DFT results

crystal & symmetry & system & theory & scalar surface stress ½ Tr f (positive if tensile) [N/m] \\
\hline
RuP$_{3}$ & P$\bar{1}$, #2 & (1 0 0) surface, P-terminated, with 2 P beneath & r²SCAN & 0.4 \\
TmPdGa2 & Cmcm & (001) surface, ending in Ga over TmPd & r²SCAN & 1.3 \\
AlY$_{5}$ & P4/mmm, #123 & (1 0 0) surface, terminated by a half-occupied layer of Y, with Y$_{2}$Al beneath & r²SCAN & 0.8 \\
SnGa$_{2}$Te & I$\bar{4}$2d, #122 & (1 1 0) surface, SnGa2Te-terminated, with SnGa2Te beneath & r2SCAN+rVV10 & 0.5 \\
GaBi$_{3}$O$_{6}$ & Cmc2$_{1}$, #36 & (1 3 0) surface, O-terminated, with Bi$_{2}$O beneath & r²SCAN & 0.3 \\
InSb$_{2}$S$_{4}$F & C2/m, #12 & (1 0 $\bar{1}$) surface, S-terminated, with SbF beneath & r2SCAN+rVV10 & 0.4 \\
Rh$_{2}$BaGe$_{2}$ & I4/mmm, #139 & (1 0 1) surface, terminated by a half-occupied layer of Ba, with Rh beneath & r²SCAN & 0.5 \\
HfBa$_{2}$S$_{4}$ & I4/mmm, #139 & (0 0 1) surface, S-terminated, with Ba beneath & r2SCAN+rVV10 & 0.6 \\